Crystal & Space group & System & Method & Result \\
\hline
MnRhPtAl & No. 216 & constrained to the MnCoPtAl lattice & r2SCAN & mean distance to the nearest neighbour 2.580 Å; mean distance from the Rh site to its 8 nearest neighbours 2.580 Å \\
Ca$_2$Pt$_3$Au$_3$Al$_4$ & No. 65 & - & MS-PBEl & volume 18 Å³/atom \\